Calculated properties

With PBEsol on HSE06 geometries, we obtain for Na_Zn-V_O in ZnO (charge 0, spin 1/2, about Cs symmetry, nucleus: Zn with 3 O at 1.93 to 1.94 Å, with the most spin, mean of 2 alike) (remark: this charge is never the stable one) an eQV_zz/h (⁶⁷Zn) of 41.7 MHz and a local spin population from Voronoi analysis of 0.153 electrons.